Simulation summary

the cesium lithium gold antimonide CsLiAuSb (R3m, no. 160) was studied in r²SCAN+rVV10, where its solar absorptance of an opaque sample equals 66 %, its T$_{lum}$ (film thickness 10 nm) equals 41 %, its width of the hyperbolic frequency range equals 0.00 eV and its average interband ε₂ between 800 and 2500 nm equals 6.7.
Mo2Fe5AlB2 (P4/mbm) was studied in r2SCAN, where its calculated VBM–CBM gap equals 0.00 eV.